When the recoil ejection of AsCl from the surface of initially bare GaAs(110), then modified (added Cl: 1.5 per nm²) (kick along the outward normal to the group AsCl as a whole, which has 3 As-Ga bonds to the surface and whose As lies 1.99 Å below the highest atom, 1.35 nm² cell at 0 K, one trajectory after a recoil of 6.19 eV) is calculated with r2SCAN molecular dynamics, the rise of the AsCl (at 201.25 fs) is 3.51 Å and the rise of the AsCl (at 277.16 fs) is 4.00 Å.